the reaction RuO4* → RuO3* + O* on Ru(0001) precovered with 9.8 O per nm², 1.02 nm² cell by r2SCAN+rVV10//rev-vdW-DF2 (remark: the same calculation in rev-vdW-DF2 missed its lab check on clean surfaces' barriers; the saddle has no imaginary mode on a rigid slab; the layer rearranges into a higher form than its reference, and a lower one may exist) => activation barrier from the adsorbed reactant 0.10 eV, reverse activation barrier from the separately adsorbed products 1.22 eV, energy of the transition state relative to the gas-phase reactant -2.90 eV
(110)-oriented silicon with hydrogen surface termination outside the reaction site, band of the antisymmetric deformation of GeH3 bonded to Si (2 modes per cell) at the reacting site before the step GeH3* → GeH* + H2(g) (at two bonded surface atoms (Si-GeH3 and Si-H)), 1.3 nm² per periodic cell by rev-vdW-DF2 => harmonic wavenumber (intensity-weighted mean) 846 cm-1
amorphous InGaZnO4 surface at a coverage of 6.9 OH per nm², Cl atom (bonded to In; accepting an H bond from O; one of 2 alike) of intact adsorbed InCl3, adsorbed at an areal density of 0.86/nm² by PBEsol ΔSCF on r2SCAN+rVV10 geometries (remark: its lab check passed, but had no case like this; one small patch, and a learned potential made the glass; the surface is metastable, as it has a lower form; partly dissociated, with a bond stretched by over 18%; a bond of the surface opens) => core-level Cl 2p3/2 binding energy (from the vacuum level of the adsorbate-free surface, calibrated to one measured line) 203.62 eV
low quartz (SiO2), sodium interstitial defect (Na_i) by r2SCAN with HSE06 band edges + a polaron self-interaction correction (remark: a lower state may be missing; such peaks were too low in GaN) => emission peak if radiative (hole capture at charge 0) 3.46 eV
Al8Mo3 [C2/m], Al vacancy, cell with β = 101° by r2SCAN (remark: not checked against measurements) => migration volume (along b) 0.7 Å³, Vineyard attempt frequency (along b) 17 THz, magnitude of the saddle's imaginary frequency (along b) 4.1 THz
hydroxylated (-111) face of monoclinic-phase HfO2 with singly coordinated OH at 2.3 nm⁻² and bridging OH at 2.3 nm⁻², band of the O-H stretch of weakly hydrogen-bonded OH bonded to Hf (one mode per cell) at the reacting site before the step (O)2HfCl2* + H2O → (O)2HfCl(OH)* + HCl (earlier: HfCl4 binds at O-H and loses Cl as HCl, then the grafted group loses Cl as HCl to another O-H), 1.3 nm² per periodic cell by rev-vdW-DF2 => mean length of the stretching bonds 0.976 Å
the reaction NH3* → NH2* + H* on Mo(110) precovered with 10.7 O per nm², 1.12 nm² cell by rev-vdW-DF2 (remark: not checked against measurements; the layer rearranges into a lower form than its reference; the layer has a lower arrangement that the search missed) => reaction energy (each species adsorbed separately) -0.29 eV
TaHI4(a) + H(a) → TaI4(a) + H2(a) on Al3Ta(110) (Al-terminated) by r2SCAN+rVV10//rev-vdW-DF2 (remark: this method puts whole depositions too far uphill) => reaction energy (each species adsorbed separately) 0.06 eV
pseudomorphic Ni film on Zn(0001), 1 ML film by r2SCAN+rVV10 => work function 4.93 eV, shortest distance from the first layer to substrate Zn 2.47 Å, Bader charge per atom of the first layer -0.11 e, magnitude of the top layer's Hirshfeld spin moment per atom 0.62 μB, top layer's d-band centre relative to the Fermi level -1.49 eV